Simulation summary

- pristine Co(0001), ordered monolayer of the thiol C12H10S (R-SH → RS* + ½ H2, R = biphenyl-4-yl): r2SCAN+rVV10 on rev-vdW-DF2 geometries (remark: not checked against measurements; a small difference, which magnifies errors) reaction energy per added molecule (on going from 3.17 to 3.81 per nm², negative if favourable) -1.9 eV, reaction energy per added molecule (on going from 3.81 to 4.76 per nm², negative if favourable) -2.3 eV
- pristine Nb(110), ordered monolayer of the amine C12H27N (R-NH2 → RNH2*, R = dodecyl): r2SCAN+rVV10 on rev-vdW-DF2 geometries (remark: not checked against measurements; a small difference, which magnifies errors) reaction energy per added molecule (on going from 3.72 to 4.34 per nm², negative if favourable) -1.3 eV, reaction energy per added molecule (on going from 4.34 to 5.21 per nm², negative if favourable) -1.7 eV
- pristine Pt(111), ordered monolayer of the phosphonic acid C11H25O4P (R-PO(OH)2 → RPO3H* + ½ H2, R = 11-hydroxyundecyl): r2SCAN+rVV10 on rev-vdW-DF2 geometries (remark: not checked against measurements; a small difference, which magnifies errors; at one density or more, includes a rearrangement of the surface) reaction energy per added molecule (on going from 4.28 to 5.00 per nm², negative if favourable) -2.4 eV
- pristine Cu(110), ordered monolayer of the phosphonic acid C12H27O3P (R-PO(OH)2 → RPO3H* + ½ H2, R = dodecyl): BEEF-vdW on rev-vdW-DF2 geometries (remark: not checked against measurements; a thicker slab binds a little more weakly; a small difference, which magnifies errors) reaction energy per added molecule (on going from 3.19 to 3.72 per nm², negative if favourable) -1.8 eV, reaction energy per added molecule (on going from 3.72 to 4.46 per nm², negative if favourable) -1.9 eV
- bare CoSi2(111), ending in a Si-Co-Si trilayer, ordered monolayer of the thiol C4H10S (R-SH → RS* + ½ H2, R = butyl): r2SCAN+rVV10 on rev-vdW-DF2 geometries (remark: not checked against measurements; a small difference, which magnifies errors) reaction energy per added molecule (on going from 3.28 to 4.10 per nm², negative if favourable) -1.2 eV, reaction energy per added molecule (on going from 4.10 to 5.47 per nm², negative if favourable) -0.3 eV
- bare (-111)-oriented monoclinic ZrO2 surface, ordered monolayer of the thiol C11H25NS (R-SH → RS* + H*, R = 11-aminoundecyl, H* on a surface anion): optB88-vdW on rev-vdW-DF2 geometries (remark: not checked against measurements; a small difference, which magnifies errors; at one density or more, protons moved, so the layer isn't quite the equation's product) reaction energy per added molecule (on going from 2.25 to 4.51 per nm², negative if favourable) -2.2 eV
- clean GaN(10-10) surface, ordered monolayer of the carboxylic acid C12H24O2 (R-COOH → RCOO* + H*, R = undecyl, H* on a surface anion): BEEF-vdW on rev-vdW-DF2 geometries (remark: not checked against measurements; a small difference, which magnifies errors) reaction energy per added molecule (on going from 2.43 to 3.04 per nm², negative if favourable) -4.4 eV, reaction energy per added molecule (on going from 3.04 to 4.06 per nm², negative if favourable) -2.6 eV
- bare rutile GeO2(110), ordered monolayer of the carboxylic acid C11H5F17O2 (R-COOH → RCOO* + H*, R = 1H,1H,2H,2H-perfluorodecyl, H* on a surface anion): r2SCAN+rVV10 on rev-vdW-DF2 geometries (remark: not checked against measurements; sensitive to the slab's thickness; a small difference, which magnifies errors) reaction energy per added molecule (on going from 2.24 to 2.80 per nm², negative if favourable) -3.4 eV, reaction energy per added molecule (on going from 2.80 to 3.74 per nm², negative if favourable) -1.3 eV